At the r2SCAN with HSE06 band edges level, a F monovacancy in hexagonal RbMgF3 (site 6h at 0.52 0.04 0.25, in the growth that favours it most) (remark: further charges may be stable) shows a defect formation energy ΔH_D,q (q = +1, E_F = E_V) of -5.96 eV, a defect formation energy ΔH_D,q (q = 0, E_F = E_V) of 1.24 eV and a defect formation energy ΔH_D,q (q = -1, E_F = E_V) of 10.05 eV.